Calculated properties

Formula, Case, Theory, Remark, n-type Schottky barrier with polarisation pointing away from the interface [eV], Electron SBH at the interface on the head side of the polarization vector [eV], Schottky barrier for holes ΦBp (P away from the contact) [eV], Hole Schottky barrier height with polarization pointing toward the interface [eV]
shorted metal-ferroelectric-metal structure of Pca2_1 Hf0.5Zr0.5O2(001) with W(110) as top and bottom electrodes, "8 cation monolayers, no alloy disorder, single-domain state, abrupt contacts to bcc W strained onto the film, P defined relative to centrosymmetric cubic fluorite", r²SCAN+rVV10, the same calculation in HSE06 missed its lab check, 1.64, 1.91, 2.98, 2.71
wurtzite Al0.75Sc0.25N(0001) capacitor with Zr-terminated ZrB2(0001) electrodes under short-circuit boundary conditions, "8 cation layers thick, ordered alloy with zigzag minority-cation chains, AlB2-type ZrB2 strained to match the film, abrupt interfaces, single domain", PBEsol with a finer k-mesh on r²SCAN+rVV10 geometries, "the same calculation in HSE06 missed its lab check; carriers spilled into the film in r2SCAN+rVV10, so barriers and fields reflect a pinned band edge, not the interface", -0.06, 1.65, 3.79, 2.08
(0001)-oriented wurtzite Al0.67Sc0.33N between short-circuited titanium-terminated TiN(111) electrodes, "8 cation planes thick, ordered alloy with zigzag chains of the rarer cation, at +1% biaxial strain, rock-salt TiN strained to fit the film, abrupt single-domain model", PBEsol on r²SCAN+rVV10 geometries, the same calculation in HSE06 missed its lab check, 0.45, 1.39, 2.37, 1.43
wurtzite Al0.67Sc0.33N(0001) thin-film capacitor with its top and bottom Pt(111) electrodes shorted together, "8 cation planes thick, ordered alloy with zigzag chains of the rarer cation, fcc Pt strained to fit the film, abrupt single-domain model, with 1/3 N added for each outermost cation at its top interface, polarized away from the top interface", r²SCAN+rVV10, the same calculation in HSE06 missed its lab check, 2.27, 2.13, 1.02, 1.15
wurtzite AlN(0001) thin-film capacitor with its top and bottom Ta(111) electrodes shorted together, "single-domain slab with 8 cation planes, bcc tantalum strained to fit it, atomically abrupt interfaces", RPBE on r²SCAN+rVV10 geometries, the same calculation in HSE06 missed its lab check; an electrode reconstructed, 2.16, 2.25, 2.19, 2.10
a shorted capacitor of tetragonal (P4mm) PbTiO3 (001) between Pt(001) electrodes, "16 cation planes thick, ending in TiO2 below and PbO above, fcc Pt strained to fit the film, abrupt single-domain model, polarized toward the top interface", TASK on r²SCAN+rVV10 geometries, the same calculation in HSE06 missed its lab check, 1.24, 1.12, 1.32, 1.43
shorted metal-ferroelectric-metal structure of Pca2_1 Hf0.5Zr0.5O2(111) with Ru(0001) as top and bottom electrodes, "6 cation planes thick, ordered alloy, hcp Ru strained to fit the film, abrupt single-domain model, polarization counted from cubic fluorite, with 1 O removed for each outermost cation at its top interface, polarized toward the top interface", r²SCAN+rVV10, the same calculation in HSE06 missed its lab check, 1.72, 1.43, 2.85, 3.15
(0001)-oriented wurtzite Al0.67Sc0.33N between short-circuited nitrogen-terminated VN(111) electrodes, "8 cation layers thick, ordered alloy with minority cations in zigzag chains, rock-salt VN strained to match the film, abrupt interfaces, single domain", PBEsol in Quantum ESPRESSO on r²SCAN+rVV10 geometries, the same calculation in HSE06 missed its lab check; an electrode reconstructed; sensitive to spin, 1.93, 1.89, 0.78, 0.82